First-principles data

A surface As atom (bonded to H and 3 Ga; 0.4 Å below the adsorbate-free surface's top heavy atom) beside the adsorbed product of the step H2O → OH* + H* (H2O dissociates at a bond to H) on bare GaAs(110) (coverage 0.74 per nm²) was studied in r²SCAN ΔSCF on r²SCAN+rVV10 geometries (remark: its lab check passed, but had no case like this; the product may have lower forms), where its core-level As 3d5/2 binding-energy shift (relative to the substrate's own line) equals 0.60 eV, its initial-state part of the As 3d5/2 shift (relative to the substrate's own line) equals 0.20 eV and its final-state (screening) part of the As 3d5/2 shift (relative to the substrate's own line) equals 0.40 eV.